Simulation summary

crystal, space group, system, functional, lowest zone-center optical phonon frequency (negative if imaginary) [cm-1]
Y4In2O (yttrium indium oxide), P21/m, -, MACE-MPA-0 (machine-learned potential), 43.77
intermetallic Pt12Ag3Sn, P4/mmm, -, MACE-MPA-0 (machine-learned potential), 38.49
CrRuIr2, P4/mmm, -, GGA-PBEsol, 104.4
V4Fe7RhSi4 (vanadium iron rhodium silicide), P-43m, -, MACE-MPA-0 (machine-learned potential), 134.2
Cs2GeClBr3, Immm, -, PET-OMAD-S (machine-learned potential), -96.31
GaAl3N2P2, P3m1, -, MACE-MPA-0 (machine-learned potential), 82.38
Cu2Ga2Sn, P-3m1, -, r²SCAN, 62.90
intermetallic TaCu5, C2/m, -, MACE-MPA-0 (machine-learned potential), 68.09
LaSn2TaO6 (lanthanum tin tantalum oxide), R-3, -, SevenNet-0 (machine-learned potential), -53.78
ZnCdSb8 (zinc cadmium antimonide), P-1, -, PET-MAD-S 1.6 (machine-learned potential), 18.44
Mo2Pt2Se5Te3, P3m1, -, r2SCAN+rVV10, 14.09
FePtNiSi3 (iron platinum nickel silicide), Pmm2, -, PET-OMat-S (machine-learned potential), 106.6
aluminum monoselenide, -, "sheet, +1% biaxial strain in its plane", MACE-MPA-0 (machine-learned potential), 59.82
In3Ga2N2As3, Cm, -, MACE-MPA-0 (machine-learned potential), 50.21
intermetallic TaNbCo2Ag4, P-4m2, -, PET-OMat-S (machine-learned potential), 77.38
intermetallic Au2Cu3NiIn2, Amm2, -, MACE-MPA-0 (machine-learned potential), 39.24